Computed values

The (10-11) surface of V7W6 [R-3m] (12.6 Å film) was studied in DFT-HSE06 (remark: doubtful: it includes the strain energy of another functional's geometry), where its surface formation energy equals 3.33 J/m^2.

Within DFT-r2SCAN, RbMgBi [P4/nmm] is found to have a calculated band gap Eg of 0.85 eV.

Within DFT-PBEsol, a (001)-cut slab of Fe3Co4 (about 10 Å thick ({100} on the underlying cubic axes), with Ni for the outermost Co) is found to have a mean NN distance of 2.387 angstrom, an out-of-plane distance between the outermost atoms of 8.238 angstrom and a separation between a replacement atom and the closest atom in the rest of the thin film of 2.362 angstrom.

A neutral vacancy on the Ge sublattice (v(Ge)) in V6AlGe [Pm-3] (32-atom cell, from the pure elements) was studied in DFT-PBEsol, where its formation energy E_f equals 4.72 eV.

Within DFT-PBEsol, the (010) surface of Ta5Ru [Cmmm] (13.7 Å film) is found to have a vacuum work function of 4.80 eV.

Sc3Pt2Au [P4/mmm] was studied in OFR2 (remark: doubtful: the average over energy may be far from the value at the Fermi level itself, and can even change the other way), where its D(E) averaged from about 0.4 eV below to about 0.4 eV above EF equals 0.621 states/eV per atom.

Within DFT-PBEsol, Hf3Ti2VN6 [P3m1] is found to have a D(E) averaged from about 0.4 eV below to about 0.4 eV above EF of 0.448 states/eV per atom.

Within PET-OMat-S (machine-learned potential), neutral Cd on the Hg site (Cd(Hg)) (site 4 of 6) in CdHg6Te7 [P1] (28-atom cell, from the pure elements) is found to have a formation energy E_f of -0.58 eV.